Computed values

* CaZn₂GaSi (No. 119): SevenNet-0 (machine-learned potential) atomic volume 19.1 A^3/atom
* Rb₂V₂Br₃Cl₃ (No. 6): r²SCAN (remark: not the ground state) formation enthalpy -1.83 eV per atom